At the HSE06 level, actinium oxyfluoride (#166) shows a theoretical minimum direct energy gap of 5.87 eV, a theoretical band gap including spin-orbit coupling of 5.27 eV and a theoretical direct band gap with SOC of 5.81 eV.

According to r²SCAN+rVV10 shifted to the HSE06 gap, Ba2NBr (#160) has a theoretical absorption onset relative to the band gap of 0.18 eV, a lowest photon energy with direct absorption coefficient α_dir ≥ 10 μm⁻¹ of 3.04 eV, a direct absorption coefficient at 589 nm of 0.00 per μm and a theoretical maximum power conversion efficiency of a 0.5 μm thick solar cell from direct absorption of 13.6 %.

At the r2SCAN level, Na2Li3AuO4 (C2/m) shows a conduction-band effective mass at 8° from [101] of 0.70 mₑ, an effective electron mass in the b direction of 2.1 mₑ and a conduction-band effective mass at 5° from [10−1] of 6.1 mₑ.

At the r²SCAN+U shifted to the HSE06 gap level, WLi3O4 (#2) shows a n (λ = 589 nm, E at 13° to b) of 2.07, a principal refractive index at 589 nm (axis inclined 31° to c) of 2.35 and a principal refractive index at 589 nm (31° from a) of 2.94.